Simulation summary

| formula | space group | system | method | remark | result |
|---|---|---|---|---|---|
| ordered Na0.5Li0.5CuO | Immm | - | r2SCAN meta-GGA | - | enthalpy of formation -1.16 eV/atom |
| V2HfSi(110) surface | Fm-3m | 6.5 Å film | DFT (PBEsol) | doubtful | density of states within about 0.2 eV of the Fermi energy 1.488 states/eV per atom |
| Ru2Pt | C2/m | - | DFT (PBEsol) | - | shortest nearest-neighbor distance 2.570 Å |
| LaYTa2O8 | C2 | - | MACE-MPA-0 (machine-learned potential) | - | G_H 61.22 GPa; modulus of elasticity (Hill average) 160.0 GPa; highest Γ-point phonon frequency of the simulation cell 773.9 cm-1 |